First-principles data

We ran DFT-PBEsol on NaScAs₂O₇ (space group #5) (-1% equibiaxial strain in (001)) and found that its volume is 13.1 Å3/atom.

We ran DFT (r2SCAN) on 4H-Ag (space group P63/mmc) (-1% uniaxial strain along [0001]) and found that its density of states within about 0.2 eV of the Fermi energy is 0.265 states/eV per atom and its mean Fermi velocity ⟨v_F⟩ is 14.34 10⁵ m/s.

When VWMn₄ (space group #164) (cell parameters taken from NbWMn₄) is calculated with DFT (r2SCAN), the second-order elastic constant C33 is 370.9 GPa, the second-order elastic constant C44 is 69.02 GPa, the VRH Poisson's ratio is 0.344, the v_L (polycrystal) is 5.814 km/s, the transverse acoustic velocity v_T in polycrystalline form is 2.833 km/s and the Debye temperature from elastic constants is 408.2 K.

When Cr₃Mn₄ (space group #139) is calculated with PET-OMat-S (machine-learned potential), the G_VRH is 97.01 GPa, the VRH-averaged elastic modulus E is 228.3 GPa, the second-order elastic constant C11 is 231.2 GPa, the second-order elastic constant C12 is 59.14 GPa, the second-order elastic constant C13 is 61.50 GPa and the second-order elastic constant C33 is 231.7 GPa.

We ran DFT-PBEsol on RhAs (space group P63/mmc) and found that its density of states within about 0.2 eV of the Fermi energy is 0.582 states/eV per atom and its mean Fermi velocity ⟨v_F⟩ is 5.916 10⁵ m/s.

We ran TM on NbSn₂ (space group #181) (remark: doubtful: it includes the strain energy of another functional's geometry) and found that its ΔH_f is -0.33 eV/atom.

We ran DFT-PBEsol on Rh₄Ir₂In₂BC (space group #139) and found that its volume is 13.7 Å3/atom.

When Au3AsS4 (space group Pmn21) is calculated with TPSS (remark: doubtful: it includes the strain energy of another functional's geometry), the ΔH_f is 0.11 eV/atom.

When Ca₂CuAgNiO₂S₂ (space group #119) is calculated with DFT-PBEsol, the mass per unit volume is 5.199 g/cc, the mean nearest-neighbour distance is 2.300 Å, the a is 3.788 Å, the c-axis length is 18.09 Å and the average of the 4 shortest interatomic distances from the Ni site is 1.894 Å.

When CsInI₃ (space group #148) (-1.5% equibiaxial strain in (0001)) is calculated with DFT (r2SCAN), the strain energy is 1.747 meV per atom and the mean in-plane stress σ_∥ (positive = tensile) is -0.415 GPa.

We ran DFT-PBEsol on ZrGa₁₂ (space group #225) and found that its ΔH_f is 0.29 eV/atom.

When Hf₃FeRh₂ (space group #123) is calculated with PBEsol+DMFT, the largest persistent d-electron local moment in the paramagnet is 0.400 Bohr magnetons, the max. d-shell μ_inst is 1.712 Bohr magnetons and the quasiparticle mass renormalization is 1.261.